Task: estimate the PBEsol result for CoPtCu6 (space group P-6m2).
Answer: average DOS within approximately ±0.2 eV of the Fermi level 0.848 states/eV per atom, spin polarization P close to the Fermi level -59.68 % and maximum local spin moment 1.447 μ_B

Task: estimate the PBEsol result for Zn3InScO6 (space group R3m) (+2% uniaxial strain along [11-20]).
Answer: m_h* (harmonic average over directions) 1.099 m0, E(ε) − E(0) 1.898 meV per atom and uniaxial stress (+ tensile, − compressive) 2.515 GPa

Q: What does PBE give for Ni2GaAl (space group P4/mmm)?
A: The E_f is -0.51 eV atom⁻¹.

Q: What does PBEsol give for Zr2NbV2Re (space group C2/m) (-1.5% biaxial strain in the (010) plane)?
A: The unit-cell parameter a is 8.829 Å, the cell length b is 5.367 Å, the unit-cell edge length c is 5.175 Å, the calculated density is 9.224 g/cc, the average nearest-neighbour interatomic distance is 2.721 Å and the shortest Re nearest-neighbour distance is 2.583 Å.

Task: estimate the LDA result for RuCo2Si6 (space group P-3m1).
Answer: average DOS within approximately ±0.2 eV of the Fermi level 0.375 states/eV per atom

Task: estimate the PBE result for TiVSi4 (space group F222) (at 1.5 GPa).
Answer: mean atomic volume 13.3 Å^3/atom

Task: estimate the WC result for C16 Zr2Ni (+1.6% biaxial strain in the (001) plane).
Answer: average DOS within approximately ±0.2 eV of the Fermi level 1.161 states/eV per atom

Q: What does PBE give for HfMoZr2S8 (space group C2/m)?
A: The calculated E_g is 0.00 eV.

Task: estimate the MACE-MPA-0 (machine-learned potential) result for cubic potassium hexabromorhenate (space group Fm-3m) (+1% biaxial strain in the (111) plane) (remark: not the ground state).
Answer: E(ε) − E(0) 0.394 meV per atom and ⟨σ_∥⟩ (tension positive) 0.179 GPa

Q: What does PBE give for cubic BaMoO3?
A: The average DOS within approximately ±0.2 eV of the Fermi level is 0.397 states/eV per atom, the G_H is 88.54 GPa, the Young's modulus (Voigt–Reuss–Hill average) is 227.8 GPa, the elastic constant C11 is 300.1 GPa, the elastic constant C12 is 116.9 GPa and the elastic constant C44 is 86.56 GPa.
As measured, it has a shear modulus of 94 GPa (cubic perovskite).

Task: estimate the vdW-DF-cx result for Pb4SSe3 (space group Pmm2) (remark: doubtful).
Answer: mean atomic volume 28.6 Å^3/atom

Task: estimate the PBE result for NaLiO (space group P63/mmc).
Answer: calculated density 2.324 g/cc, average nearest-neighbour interatomic distance 2.141 Å, unit-cell parameter a 3.335 Å, unit-cell edge length c 6.814 Å and minimum nearest-neighbour distance for Li 1.925 Å

Task: estimate the HSE06@PBE result for InGaAlAs3 (space group Imm2).
Answer: calculated smallest direct gap 1.207 eV

Q: What does PBE give for Ca5Ge3H (space group I4/mcm) (+6.75% shear strain between [100] and [001])?
A: The E(ε) − E(0) is 10.30 meV per atom and the shear stress is 2.100 GPa.

Task: estimate the PBEsol result for Zr4TaC5 (space group I4/mmm) (+1.6% uniaxial strain along [100]).
Answer: calculated E_g 0.00 eV

Q: What does PBE give for an isolated sheet of SbNbC2?
A: The effective mass of electrons is 0.26 m0.